Simulation summary

Crystal  Case  Functional  Remark  Result
Si(110)-Cl surface  reaction SiH2(g) + Cl* → SiH2Cl* (insertion in a surface bond) at a surface Si atom, 1.25 nm² surface cell  HSE06-D3(BJ)//r²SCAN+rVV10 with a CCSD(T) cluster correction  not checked against measurements; includes the strain of a crowded layer  activation energy from the adsorbed state 0.47 eV; E_a,rev 2.58 eV
(3 NH₂ + 1 NH₃) per 4 top Al atoms on AlN(0001)  reaction N-H* + Ru(cymene)(chd) → N-Ru(cymene)(chd·H)* (Ru(cymene)(chd) = (1,3-cyclohexadiene)(p-cymene)ruthenium), 1.00 nm² supercell  HSE06-D3(BJ)//r²SCAN+rVV10  r2SCAN+rVV10 missed its lab check on barriers; a higher saddle may lie on the way; a lower path may exist; crowded by its periodic images; the polar slab has an unscreened field  activation barrier from the adsorbed state 2.36 eV; ΔE_TS (vs. separated reactants) 1.42 eV
amorphous Si₃N₄ surface with 4.3 NH₂ nm⁻² and 4.3 NH nm⁻²  reaction [CHO2]* + Ru(EtCp)2 → EtCp* + [CHO2]Ru(EtCp) (Ru(EtCp)2 = bis(ethylcyclopentadienyl)ruthenium) at a full inhibitor layer of HCOOH (bound by HCOOH + NH2* → CHO2* + NH3; 4.3 per nm²), less one molecule per cell,, 1.16 nm² supercell  r²SCAN+rVV10  not checked against measurements; a higher saddle may lie on the way; crowded by its periodic images; from a constrained structure, not a true saddle; its edge-sharing tetrahedra may be unusually reactive; one patch of a glass that a learned potential made; the slab has a lower form  activation barrier from the adsorbed state 4.28 eV
4H-SiC(0001̄) slab with the remaining surface sites capped by H atoms  reaction SiH2Cl* + H* → SiH2* + HCl(g) (elimination from an adsorbed fragment; the group's Cl leaves with the other site's H, and its Si atom bonds to that site) at two neighbouring top atoms (C-SiH2Cl and C-H), 0.98 nm² supercell  HSE06-D3(BJ)//r²SCAN+rVV10 with a ωB97M-V cluster correction  not checked against measurements  barrier height ΔE‡ 3.00 eV; back-reaction barrier from the surface-bound products 0.36 eV